Calculations on Pd$_4$Cu$_3$Au (Pmma, orthorhombic) with DFT (r2SCAN) yield a volume per atom of 14.1 Å3/atom. With DFT (r2SCAN), we obtain for AcNbO$_4$ (I4$_1$/a, tetragonal) a volume per atom of 15.3 Å3/atom. With DFT (r2SCAN), we obtain for MgRuO$_4$ (P2$_1$/c, monoclinic) a Pugh's ductility index (B/G) of 1.91, a v$_l$ of 7.26 km/s, a transverse speed of sound of 4.03 km/s, a mean acoustic wave velocity of 4.49 km/s, a Debye temperature of 607 K and a κ$_{min}$ of 1.8 W/(m K). With DFT (r2SCAN), we obtain for Ba$_5$Mg$_3$ (P4/mmm, tetragonal) (remark: metallic, and in good metals electrons carry most of the heat) a Pugh's ductility index (B/G) of 1.42, a v$_l$ of 2.76 km/s, a transverse speed of sound of 1.66 km/s, a mean acoustic wave velocity of 1.84 km/s, a Debye temperature of 150 K and a κ$_{min}$ of 0.25 W/(m K). With hybrid DFT (HSE06), we obtain for ZnBe$_2$S$_3$ (Fdd2, orthorhombic) a calculated bandgap energy of 4.10 eV. Calculations on TiVMnFe (P4mm, tetragonal) with DFT (r2SCAN) yield an ε″ (interband, 3 eV) of 19 and an ε″ (interband, 5 eV) of 9.8. With r2SCAN+rVV10, we obtain for Hg3ZrSe2Br6 (P-3m1) a mean Hg Bader volume of 24.5 Å³, a mean Zr Bader volume of 12.7 Å³, a mean Se Bader volume of 31.4 Å³ and a mean Br Bader volume of 37.5 Å³. Calculations on La$_2$PdGe$_2$ (C2/m, monoclinic) with DFT (r2SCAN) yield an ε″ (interband, 0.5 eV) of 37, an ε″ (interband, 0.75 eV) of 26, an ε″ (interband, 1 eV) of 19, an ε″ (interband, 1.25 eV) of 18, an ε″ (interband, 1.5 eV) of 17 and an ε″ (interband, 2 eV) of 17. Calculations on YMn6As4 (P-6m2) with DFT (r2SCAN) yield an As 4p-band center vs. E$_F$ (occupied states) of -4.14 eV. With r2SCAN+rVV10, we obtain for Tl$_5$SbS$_6$ (C2/m, monoclinic) a shortest Tl–S distance of 2.74 Å and a shortest Sb–S distance of 2.76 Å. Calculations on Ni2Ge (Pmmn) with hybrid DFT (HSE06) yield a calculated bandgap energy of 0.00 eV. With DFT (r2SCAN), we obtain for V$_2$CrFe (P4/mmm, tetragonal) a Cr quadrupolar coupling magnitude of 6.57 MHz, a position of the highest-frequency peak in the chromium NQR spectrum of 3.29 MHz, a zz component of the Fe electric-field-gradient tensor in its principal axis system of -2.09 ×10²¹ V/m² and an EFG asymmetry parameter η at the Fe site of 0.00. Calculations on TlAg$_2$MnBr$_6$ (R3, rhombohedral) with r2SCAN+U+rVV10 yield a mean Tl Bader volume of 31.1 Å³, a mean Ag Bader volume of 18.7 Å³, a mean Mn Bader volume of 12.6 Å³ and a mean Br Bader volume of 33.5 Å³. With DFT (r2SCAN), we obtain for SrP5 (P21) a mean Sr Bader volume of 19.7 Å³ and a mean P Bader volume of 23.9 Å³. Calculations on ZrNb$_2$Tc$_3$ (P4/mmm, tetragonal) with DFT (r2SCAN) yield an orbital-resolved DOS at E$_F$ for Zr 4d (eV⁻¹ per Zr atom) of 0.22, an orbital-resolved DOS at E$_F$ for Nb 4d (eV⁻¹ per Nb atom) of 0.23 and an orbital-resolved DOS at E$_F$ for Tc 4d (eV⁻¹ per Tc atom) of 0.41. Calculations on C$_{13}$H$_{13}$NO$_2$ (P2$_1$, monoclinic) with r2SCAN+rVV10 yield a conduction-band effective mass of 2.10 m_0.